Simulation summary

## Al2O3(1-102) (α phase, clean surface), ordered monolayer of the amine C18H39N (R-NH2 → RNH2*, R = octadecyl)
BEEF-vdW on rev-vdW-DF2 geometries results
remark: not checked against measurements; a small difference, which magnifies errors
reaction energy per additional molecule as coverage goes from 2.74 to 4.11 nm⁻² (negative if favourable): -2.3 eV

## bare Ta(110), ordered monolayer of the phosphonic acid C18H39O3P (R-PO(OH)2 → RPO3* + H2, R = octadecyl)
BEEF-vdW on rev-vdW-DF2 geometries results
remark: not checked against measurements; a small difference, which magnifies errors
reaction energy per additional molecule as coverage goes from 3.72 to 4.35 nm⁻² (negative if favourable): -4.8 eV
reaction energy per additional molecule as coverage goes from 4.35 to 5.21 nm⁻² (negative if favourable): -1.0 eV